{"formula": "Ca3AuSi3", "sg": "C2/m", "xc": "r2SCAN", "Ca 3d PDOS at EF (states/eV/Ca atom)": 0.19, "Au 5d PDOS at EF (states/eV/Au atom)": 0.071, "Si 3p PDOS at EF (states/eV/Si atom)": 0.24}
{"formula": "orthorhombic Ni₅Ir₂Ga", "sg": "Fmmm", "xc": "r2SCAN", "ε2 at 0.5 eV excluding the intraband (Drude) term": 108, "ε2 at 0.75 eV excluding the intraband (Drude) term": 85, "ε2 at 1 eV excluding the intraband (Drude) term": 62, "ε2 at 1.25 eV excluding the intraband (Drude) term": 46, "ε2 at 1.5 eV excluding the intraband (Drude) term": 37, "ε2 at 2 eV excluding the intraband (Drude) term": 26}
{"formula": "orthorhombic TmAuAl", "sg": "Pnma", "xc": "r2SCAN", "remark": "4f levels left out", "calculated E_gap [eV]": 0.00}
{"formula": "monoclinic KCa₂AcSe₄", "sg": "P2/m", "xc": "r2SCAN+rVV10 shifted to the HSE06 gap", "refractive index at 589 nm in a direction 35° from the a axis": 2.36, "nb(589 nm)": 2.37, "n (λ = 589 nm, E at 17° to c)": 2.43}
{"formula": "hexagonal SrPd₃Be₂", "sg": "P6/mmm", "xc": "r2SCAN", "magnitude of CQ(Pd) [MHz]": 197, "highest ν_NQR(Pd) [MHz]": 58.7, "Vzz(Be) [×10²¹ V/m²]": -0.34, "asymmetry parameter of the electric field gradient at Be": 0.00, "magnitude of CQ(Be) [MHz]": 0.436, "highest ν_NQR(Be) [MHz]": 0.218}
{"formula": "monoclinic Rb₃Pb₂NpS₆", "sg": "C2/m", "xc": "r2SCAN+rVV10", "closest Np–S contact distance [Å]": 2.64, "closest Pb–S contact distance [Å]": 2.95, "closest Rb–S contact distance [Å]": 3.24}
{"formula": "orthorhombic SrLaAgAu", "sg": "Amm2", "xc": "r2SCAN", "closest Ag–Au contact distance [Å]": 3.04, "closest La–Ag contact distance [Å]": 3.20, "closest Sr–Au contact distance [Å]": 3.24}
{"formula": "orthorhombic La₃GeSe₂", "sg": "Immm", "xc": "r2SCAN+rVV10", "ε2 at 0.5 eV excluding the intraband (Drude) term": 5.5, "ε2 at 0.75 eV excluding the intraband (Drude) term": 1.5, "ε2 at 1 eV excluding the intraband (Drude) term": 2.9, "ε2 at 1.25 eV excluding the intraband (Drude) term": 6.1, "ε2 at 1.5 eV excluding the intraband (Drude) term": 7.3, "ε2 at 2 eV excluding the intraband (Drude) term": 6.4}
{"formula": "hexagonal Ba₃LuB₉O₁₈", "sg": "P6₃/m", "xc": "r2SCAN", "K/G": 1.82, "vl [km/s]": 4.87, "transverse sound velocity [km/s]": 2.74, "average acoustic velocity [km/s]": 3.05, "Debye temperature [K]": 396, "minimum lattice contribution to the thermal conductivity [W/m-K]": 1.1}
{"formula": "orthorhombic Y₃Au₂Al₉", "sg": "Immm", "xc": "r2SCAN", "⟨ε2^inter⟩ (800–2500 nm)": 38}
{"formula": "monoclinic GeSiON₂", "sg": "Cm", "xc": "r2SCAN", "pressure coefficient of the band gap dE_g/dP [meV/GPa]": 60.0, "calculated volume deformation potential of the band gap aV [eV]": -7.06, "calculated direct band gap deformation potential ∂Eg,dir/∂ln V [eV]": -7.06, "B [GPa]": 118}
{"formula": "tetragonal CaAgIn₃", "sg": "I4mm", "xc": "r2SCAN", "unscreened Drude plasma frequency ħω_p [eV]": 5.42, "minimum Drude plasma frequency over polarization directions [eV]": 3.25, "lowest plasmon energy ħω_pl [eV]": 10.99, "Q_LSP (−ε′/ε″) at 633 nm": 0.19, "solar-weighted absorptance of an optically thick sample [%]": 36, "T_lum (film thickness 10 nm) [%]": 17}
{"formula": "tetragonal CeZnGeO", "sg": "P4/nmm", "xc": "r2SCAN", "average volume per atom [Å^3/atom]": 17.4}
{"formula": "hexagonal Sc₁₀Si₃As₃", "sg": "P-62m", "xc": "r2SCAN", "real relative permittivity (n² − k²) at 633 nm": 4.7, "imaginary dielectric function ε2(633 nm)": 15}
{"formula": "C16H12N2O5", "sg": "P-1", "xc": "r2SCAN+rVV10", "average volume per atom [Å^3/atom]": 9.4}
{"formula": "rhombohedral LaPtAl₄Ge₂", "sg": "R-3m", "xc": "r2SCAN", "B0 [GPa]": 92}
{"formula": "Sr3VN3", "sg": "P63/m", "xc": "r2SCAN", "Vzz(Sr) [×10²¹ V/m²]": 9.77, "asymmetry parameter of the electric field gradient at Sr": 0.01, "magnitude of CQ(Sr) [MHz]": 72.1, "highest ν_NQR(Sr) [MHz]": 12.0, "Vzz(V) [×10²¹ V/m²]": 12.9, "asymmetry parameter of the electric field gradient at V": 0.00}
{"formula": "monoclinic KBaCrS₄", "sg": "P2₁/m", "xc": "r2SCAN+rVV10", "magnetisation μ0M [T]": 0.063, "degree of spin polarisation at the Fermi energy [%]": 100}
{"formula": "hexagonal Mg₄NiCu", "sg": "P6₂22", "xc": "r2SCAN", "real relative permittivity (n² − k²) at 633 nm": -19, "imaginary dielectric function ε2(633 nm)": 21}
{"formula": "rhombohedral lanthanum iron oxide", "sg": "R-3c", "xc": "r2SCAN+U", "net spin moment [μB per atom]": 0.00, "observed": "LaFeO3 (orthorhombic perovskite, Pnma): saturation moment per atom = 0.0088 μB (single crystal, in a saturating field, weak ferromagnetic moment of canted antiferromagnet, bulk)"}
{"formula": "monoclinic Cs₂MgBe₂Se₄", "sg": "C2/m", "xc": "r2SCAN+rVV10 shifted to the HSE06 gap", "refractive index n for 589 nm light polarised almost normal to the a–b plane": 2.27, "nb(589 nm)": 2.29, "refractive index at 589 nm in a direction 7° from the a axis": 2.30}
{"formula": "Cr4GeAsN2", "sg": "P-6m2", "xc": "r2SCAN", "magnitude of CQ(As) [MHz]": 56.5, "highest ν_NQR(As) [MHz]": 28.2, "Vzz(N) [×10²¹ V/m²]": -0.17, "asymmetry parameter of the electric field gradient at N": 0.00, "magnitude of CQ(N) [MHz]": 0.083, "highest ν_NQR(N) [MHz]": 0.062}
{"formula": "Li2SrPbO4", "sg": "I-42m", "xc": "HSE06", "calculated minimum vertical gap between the valence and conduction bands [eV]": 3.09, "calculated Eg^SOC [eV]": 3.08, "calculated SOC-corrected minimum direct gap [eV]": 3.08}
{"formula": "monoclinic Ti₆GaC₃", "sg": "P2₁/m", "xc": "r2SCAN", "B0 [GPa]": 154}